Calculated properties

HSE run on Ag1 Cu1 Fr2 S4 Ti1 (space group C222), +1% strain applied along the [010] axis finished: theoretical min. direct gap = 3.138 eV
r2SCAN+SOC run on Sc2HgIn (space group Fm-3m) finished: V/N = 21.8 Å^3/atom